Computed values

formula & symmetry & case & expt. & method & result \\
\hline
BaPd2P2 & P4/mmm & in the BaPd2As2 lattice & - & DFT (r2SCAN) & mean distance to the nearest neighbour 2.628 Å; mean distance from the P site to its 5 nearest neighbours 2.444 Å \\
vacancy-ordered double perovskite Cs2SnCl6 & Fm-3m & -3% biaxial strain in the (001) plane, other dimensions held & unstrained Cs2SnCl6 (vacancy-ordered double perovskite, Fm-3m): band gap 3.9 eV & DFT (PBE) & calculated band gap 2.27 eV \\
LaBiAl2O6 & P42/mcm & under an applied pressure of 12 GPa & - & DFT (PBEsol) & volume 10.2 Å³/atom \\
La3Si2 & P4/mbm & under biaxial strain of -0.5% in the (110) plane & - & DFT (PBE) & strain normal to the (110) plane 0.545 % \\
Nb3TaO8 & Cmmm & in the Nb3VO8 lattice & - & optB88-vdW & density of states within about 0.4 eV of the Fermi level 0.402 states/eV per atom \\
Sn4S7Te & R3m & under biaxial strain of +1% in the (0001) plane & - & hybrid DFT (HSE06) & calculated smallest direct gap 0.995 eV \\
W2SSe3 & P3m1 & under biaxial strain of -0.75% in the (0001) plane & - & PBE+D3(BJ) & volume 19.0 Å³/atom \\
Hf2Si3CGe4 & R3m & - & - & DFT (PBEsol) & calculated band gap 0.00 eV \\